At the r²SCAN on r²SCAN+rVV10 geometries level, H⁺ bound to O at the 180° (010) domain wall in orthorhombic Pca2_1 HfO2 (with the tetragonal pattern reversed and the polar layers in register, which is locally Pbca, charge +1, defect at (0.25, 0.25, 0.25) of the non-polar parent's cell, 4-fold O site, one defect per 53 Å² of wall, wall moving with oxygen crossing the cation plane) (remark: not checked against measurements) shows a domain-wall propagation barrier in the absence of the defect, at equal wall area of 0.856 eV.
According to PBEsol on r²SCAN+rVV10 geometries, La_Hf–V_O pair at the 180° (010) DW in polar o-phase HfO2 (Pca2_1) (with the tetragonal pattern kept and the polar layers in register, charge +1, defect at (0, 0, 0) and (0.25, -0.25, -0.25) of the non-polar parent's cell, 3-fold O site, one defect per 53 Å² of wall, wall moving with oxygen staying in its cation tetrahedron) (remark: not checked against measurements) has a domain-wall propagation barrier in the absence of the defect, at equal wall area of 0.234 eV.